Within r²SCAN, Ti3GaN (space group Cmcm) is found to have a magnetization M of 0.00 μ_B/atom.